Simulation summary

Crystal	Theory	Result
BeS(110) [F-43m] on top of Na3As(10-11) [P63/mmc], lattice match 3	r²SCAN+rVV10 with HSE06 band edges	valence band offset E_v(BeS) − E_v(Na3As) -2.73 eV; conduction band offset E_c(BeS) − E_c(Na3As) 0.630 eV
CsCl(110) [Pm-3m] on top of BaO(100) [Fm-3m]	r²SCAN+rVV10 with HSE06 band edges	valence band offset E_v(CsCl) − E_v(BaO) -2.52 eV; conduction band offset E_c(CsCl) − E_c(BaO) 0.843 eV
Ba3TiS5(001) [I4/mcm] on top of Cu2ZnSnSe4(001) [I-4]	r²SCAN+rVV10 with HSE06 band edges	valence band offset E_v(Ba3TiS5) − E_v(Cu2ZnSnSe4) -0.163 eV; conduction band offset E_c(Ba3TiS5) − E_c(Cu2ZnSnSe4) 1.28 eV
Ca4As2O(001) [I4/mmm] on top of BaGeF6(10-10) [R-3m]	r²SCAN+rVV10 with HSE06 band edges	valence band offset E_v(Ca4As2O) − E_v(BaGeF6) 7.11 eV; conduction band offset E_c(Ca4As2O) − E_c(BaGeF6) 0.419 eV
InP(110) [F-43m] on top of Cs2SnCl6(110) [Fm-3m]	r²SCAN+rVV10 with HSE06 band edges	valence band offset E_v(InP) − E_v(Cs2SnCl6) 2.52 eV; conduction band offset E_c(InP) − E_c(Cs2SnCl6) -0.0145 eV
B(11-20) [R-3m] on top of LiZnN(110) [F-43m]	r²SCAN+rVV10 with HSE06 band edges	valence band offset E_v(B) − E_v(LiZnN) 1.69 eV; conduction band offset E_c(B) − E_c(LiZnN) 1.84 eV
Ca2ZnN2(001) [I4/mmm] on top of Si(100) [Fd-3m], lattice match 2	r²SCAN+rVV10 with HSE06 band edges	valence band offset E_v(Ca2ZnN2) − E_v(Si) -0.102 eV; conduction band offset E_c(Ca2ZnN2) − E_c(Si) 0.381 eV
TiO2(110) [P42/mnm] on top of Sr4P2O(110) [I4/mmm]	r²SCAN+rVV10 with HSE06 band edges	valence band offset E_v(TiO2) − E_v(Sr4P2O) -2.80 eV; conduction band offset E_c(TiO2) − E_c(Sr4P2O) -1.33 eV
CaCO3(10-11) [R-3c] on top of CuAlO2(11-20) [P63/mmc]	r²SCAN+rVV10 with HSE06 band edges	valence band offset E_v(CaCO3) − E_v(CuAlO2) -2.66 eV; conduction band offset E_c(CaCO3) − E_c(CuAlO2) 0.973 eV
InSe(0001) [R3m] on top of SrZrO3(100) [Pm-3m]	r²SCAN+rVV10 with HSE06 band edges	valence band offset E_v(InSe) − E_v(SrZrO3) 0.340 eV; conduction band offset E_c(InSe) − E_c(SrZrO3) -3.39 eV
InSb(110) [F-43m] on top of P(010) [Cmce]	r²SCAN+rVV10 with HSE06 band edges	valence band offset E_v(InSb) − E_v(P) -0.125 eV; conduction band offset E_c(InSb) − E_c(P) -0.429 eV
Al5C3N(0001) [P63/mmc] on top of ZnTiO3(0001) [R-3]	r²SCAN+rVV10 with HSE06 band edges	valence band offset E_v(Al5C3N) − E_v(ZnTiO3) 2.33 eV; conduction band offset E_c(Al5C3N) − E_c(ZnTiO3) -0.129 eV
MgF2(100) [P42/mnm] on top of Ga2Te5(100) [I4/m]	r²SCAN+rVV10 with HSE06 band edges	valence band offset E_v(MgF2) − E_v(Ga2Te5) -5.06 eV; conduction band offset E_c(MgF2) − E_c(Ga2Te5) 3.08 eV
SrZrO3(010) [Pnma] on top of GeTe(100) [Fm-3m]	r²SCAN+rVV10 with HSE06 band edges	valence band offset E_v(SrZrO3) − E_v(GeTe) -3.64 eV; conduction band offset E_c(SrZrO3) − E_c(GeTe) 1.38 eV
YF3(010) [Pnma] on top of GaP(110) [F-43m]	r²SCAN+rVV10 with HSE06 band edges	valence band offset E_v(YF3) − E_v(GaP) -5.25 eV; conduction band offset E_c(YF3) − E_c(GaP) 2.85 eV
Na2O(110) [Fm-3m] on top of BeTe(110) [F-43m]	r²SCAN+rVV10 with HSE06 band edges	valence band offset E_v(Na2O) − E_v(BeTe) -2.86 eV; conduction band offset E_c(Na2O) − E_c(BeTe) -1.65 eV
Ar(100) [Fm-3m] on top of CuInS2(101) [I-42d]	r²SCAN+rVV10 with HSE06 band edges	valence band offset E_v(Ar) − E_v(CuInS2) -5.27 eV; conduction band offset E_c(Ar) − E_c(CuInS2) 3.95 eV
KBr(100) [Fm-3m] on top of Hg3S2Cl2(100) [I213]	r²SCAN+rVV10 with HSE06 band edges	valence band offset E_v(KBr) − E_v(Hg3S2Cl2) -0.859 eV; conduction band offset E_c(KBr) − E_c(Hg3S2Cl2) 1.58 eV
Si3Ge(110) [P-4m2] [diamond structure (100)] on top of InGaO3(0001) [P63/mmc]	r²SCAN+rVV10 with HSE06 band edges	valence band offset E_v(Si3Ge) − E_v(InGaO3) 3.51 eV; conduction band offset E_c(Si3Ge) − E_c(InGaO3) 1.04 eV
BaO(100) [Fm-3m] on top of ZrO2(110) [Fm-3m]	r²SCAN+rVV10 with HSE06 band edges	valence band offset E_v(BaO) − E_v(ZrO2) 0.445 eV; conduction band offset E_c(BaO) − E_c(ZrO2) -1.32 eV
RbH(100) [Fm-3m] on top of InN(11-20) [P63mc]	r²SCAN+rVV10 with HSE06 band edges	valence band offset E_v(RbH) − E_v(InN) -2.47 eV; conduction band offset E_c(RbH) − E_c(InN) 0.751 eV
R-3m LaCuO2(01-12) on F-43m AlAs(100), fit 2	r²SCAN+rVV10 with HSE06 band edges	valence band offset E_v(LaCuO2) − E_v(AlAs) -1.64 eV; conduction band offset E_c(LaCuO2) − E_c(AlAs) 0.192 eV
AgGaSe2(110) [I-42d] on top of GeS(100) [Pnma]	r²SCAN+rVV10 with HSE06 band edges	valence band offset E_v(AgGaSe2) − E_v(GeS) -0.427 eV; conduction band offset E_c(AgGaSe2) − E_c(GeS) -0.727 eV
P4/nmm LaCuOS(001) on Fd-3m Si(100), fit 2	r²SCAN+rVV10 with HSE06 band edges	valence band offset E_v(LaCuOS) − E_v(Si) -0.276 eV; conduction band offset E_c(LaCuOS) − E_c(Si) 1.46 eV
I41/amd TaBO4(110) on Cmcm SnSe(010)	r²SCAN+rVV10 with HSE06 band edges	valence band offset E_v(TaBO4) − E_v(SnSe) -4.74 eV; conduction band offset E_c(TaBO4) − E_c(SnSe) 0.0629 eV
Sr2Ge(100) [Pnma] on top of KBr(110) [Fm-3m]	r²SCAN+rVV10 with HSE06 band edges	valence band offset E_v(Sr2Ge) − E_v(KBr) 4.21 eV; conduction band offset E_c(Sr2Ge) − E_c(KBr) -0.526 eV
MgO2H2(0001) [P-3m1] on top of GaAs(110) [F-43m], lattice match 2	r²SCAN+rVV10 with HSE06 band edges	valence band offset E_v(MgO2H2) − E_v(GaAs) -0.547 eV; conduction band offset E_c(MgO2H2) − E_c(GaAs) 4.69 eV
MgB7(001) [Imma] on top of MoSe2(0001) [P63/mmc]	r²SCAN+rVV10 with HSE06 band edges	valence band offset E_v(MgB7) − E_v(MoSe2) -0.0658 eV; conduction band offset E_c(MgB7) − E_c(MoSe2) 0.686 eV
TiO2(100) [P42/mnm] on top of SrS2(100) [I4/mcm]	r²SCAN+rVV10 with HSE06 band edges	valence band offset E_v(TiO2) − E_v(SrS2) -2.70 eV; conduction band offset E_c(TiO2) − E_c(SrS2) -1.70 eV
NaI(110) [Fm-3m] on top of CuInSe2(101) [I-42d]	r²SCAN+rVV10 with HSE06 band edges	valence band offset E_v(NaI) − E_v(CuInSe2) -1.50 eV; conduction band offset E_c(NaI) − E_c(CuInSe2) 2.23 eV
MgI2(0001) [P-3m1] on top of MoSe2(0001) [P63/mmc]	r²SCAN+rVV10 with HSE06 band edges	valence band offset E_v(MgI2) − E_v(MoSe2) -1.49 eV; conduction band offset E_c(MgI2) − E_c(MoSe2) 1.25 eV
BaTiF6(11-20) [R-3m] on top of Al2O3(0001) [R-3c]	r²SCAN+rVV10 with HSE06 band edges	valence band offset E_v(BaTiF6) − E_v(Al2O3) -2.09 eV; conduction band offset E_c(BaTiF6) − E_c(Al2O3) -3.65 eV